Simulation summary

An O atom (neighbours Ga at 1.86 Å (which has 4 O), In at 2.09 Å (6 O), In at 2.15 Å (6 O); 3.41 Å from the defect) at an O vacancy (charge +2; the missing O was bonded to 3 In and 1 Ga; nearest metals In at 2.4 Å, In at 2.4 Å, In at 2.7 Å, Ga at 3.0 Å and Ga at 3.5 Å) in amorphous In-Ga oxide (In:Ga = 3:1) (1 eV broadening, energy scale calibrated to ZnO's measured peak) was studied in r²SCAN with a full core hole (remark: not checked against measurements; a learned potential made the glass; includes a lasting rearrangement of the glass), where its O K-edge XANES peak height (absolute cross section, peak 1 of 2) equals 1.01 Mb and its O K-edge XAS peak cross-section (peak 2 of 2) equals 0.88 Mb.
Within LAK with a full core hole on r²SCAN geometries, an O atom (of a hydroxyl; neighbours In at 2.20 Å (which has 5 O), In at 2.27 Å (6 O), In at 2.42 Å (6 O); H at 0.970 Å; 0.97 Å from the defect) at interstitial H (charge +1; as a hydroxyl; nearest metals In at 2.6 Å, In at 2.7 Å, In at 2.7 Å, Zn at 2.8 Å and Ga at 3.2 Å) in amorphous In-Ga-Zn oxide (In:Ga:Zn = 2:1:1) (1 eV broadening, energy scale calibrated to ZnO's measured peak) (remark: not checked against measurements; a learned potential made the glass) is found to have an O K-edge XANES peak height (absolute cross section, peak 1 of 2) of 1.40 Mb and an O K-edge XAS peak cross-section (peak 2 of 2) of 0.82 Mb.
An O atom (neighbours Zn at 1.99 Å (which has 4 O), Zn at 2.00 Å (4 O), Ga at 2.06 Å (5 O), In at 2.25 Å (5 O); 2.3 Å from the defect) at an O vacancy (charge +2; the missing O was bonded to 1 In, 1 Ga and 2 Zn; nearest metals Zn at 1.8 Å, Zn at 1.8 Å, Ga at 2.7 Å, In at 3.0 Å and Zn at 3.0 Å) in InGaZnO4 quenched into the amorphous state at 3 K ps⁻¹ (spectral broadening 1 eV, measured ZnO peak used as the energy calibration standard) was studied in r²SCAN with half a core hole (remark: not checked against measurements; a learned potential made the glass; includes a lasting rearrangement of the glass), where its O K-edge XANES peak height (absolute cross section, peak 1 of 4) equals 1.20 Mb, its O K-edge XAS peak cross-section (peak 2 of 4) equals 1.12 Mb, its σ_peak (O K-edge XAS, peak 3 of 4) equals 0.64 Mb and its σ_peak (O K-edge, peak 4 of 4) equals 0.49 Mb.
An O atom (neighbours In at 2.06 Å (which has 5 O), In at 2.10 Å (6 O), In at 2.11 Å (5 O)) in amorphous In-Ga-Zn oxide (In:Ga:Zn = 10:1:1) (defect-free, quenched sample 1, 1 eV broadening, energy scale calibrated to ZnO's measured peak) was studied in r²SCAN with half a core hole (remark: not checked against measurements; a learned potential made the glass), where its O K-edge XANES peak height (absolute cross section, peak 1 of 3) equals 0.96 Mb, its O K-edge XAS peak cross-section (peak 2 of 3) equals 0.80 Mb and its σ_peak (O K-edge XAS, peak 3 of 3) equals 0.99 Mb.